First-principles data

Calculations on the Ta-Mn-Rh compound Ta₅Mn₄Rh (space group P4/mmm, #123) with MACE-MPA-0 (machine-learned potential) yield a C44 of 94.88 GPa, a VRH Poisson's ratio of 0.341, a longitudinal acoustic velocity (polycrystalline average) of 4.969 km s⁻¹, an aggregate shear-wave velocity VS of 2.444 km s⁻¹ and a Debye temperature derived from elastic moduli of 333.6 K. With PBEsol, we obtain for a substitutional iron impurity at the cobalt site (FeCo) in Zr-Co-Ni-Sn compound ZrCoNiSn (space group F4̄3m, #216) (1 in 8) an energy of substitution of 0.35 eV.